Simulation summary

r2SCAN+rVV10 run on C18H28N4O8 in P-1 finished: bulk modulus K = 11 GPa
DFT-r2SCAN run on V2Cr6Mn in C2/m finished: bulk modulus K = 112 GPa
DFT-r2SCAN run on Ca4Y3ScSe8 in R-3m finished: bulk modulus K = 66 GPa
r2SCAN+U run on MgMn2(BO3)2 in R3 finished: bulk modulus K = 134 GPa
DFT-r2SCAN run on Ca3UO6 in P2_1/c finished: bulk modulus K = 113 GPa
r2SCAN+rVV10 run on C5H14Cl4N3Sb in P-1 finished: bulk modulus K = 12 GPa
DFT-r2SCAN run on Ni3PdGa3Al in R3 finished: bulk modulus K = 163 GPa
DFT-r2SCAN run on CoNi2B in Cmcm finished: bulk modulus K = 233 GPa